Calculated properties

Ni<sub>2</sub>SSe in P4mm
functional: r2SCAN meta-GGA
remark: doubtful: it includes the strain energy of another functional's geometry
formation enthalpy: -0.28 eV per atom

Ni<sub>3</sub>Cu<sub>3</sub>Sn<sub>2</sub> in Amm2
functional: MACE-MPA-0 (machine-learned potential)
formation enthalpy: -0.09 eV per atom